When an A15 Cr$_{3}$Ir(2 2 1) slab is calculated with DFT-r2SCAN, the surface energy γ is 2.5 J/m².
When the (001) surface of Na3GdI2Br4 (C2) is calculated with DFT-r2SCAN (remark: may be polar), the surface energy γ is 0.3 J/m².